Computed values

Compound  Symmetry  System  Theory  Result  measured
Ca2Y3Ge3  P6_3/mcm, no. 193  (10-12) face  PBEsol  work function 3.49 eV  -
W3Mo22S47  P31m  -  r2SCAN+rVV10  calculated band-gap energy 0.35 eV  -
CrFeCo4Si2  P4/mmm  -  r²SCAN  shear modulus 125 GPa; Young's modulus 319 GPa  -
bcc vanadium metal  -  (310) face  r²SCAN  work function 3.85 eV  V (Im-3m): work function = 4.3 eV (bulk)
BaSc4Ru2Sn  Cmcm, no. 63  compare: mixture  RPBE  GGA-RPBE atomic volume 25.06 Å3/atom; RPBE enthalpy of formation ΔH_f at 0 K -0.534 eV/atom  -
Sn7H  P-3m1, no. 164  -  r2SCAN+rVV10  ΔE_f 0.06 eV/atom  -
MgHf3N  Cmcm, no. 63  -  r²SCAN  E_form of the lowest-energy stoichiometric antisite pair 1.22 eV  -
BaAuC6  Immm, no. 71  -  r2SCAN+rVV10  percentage of total facet area from the dominant form in the equilibrium morphology 73 %; average surface energy of the equilibrium crystal shape 0.77 J/m^2; formation energy of a 5 nm nanoparticle -0.047 eV/atom; sphericity of the Wulff shape 0.58  -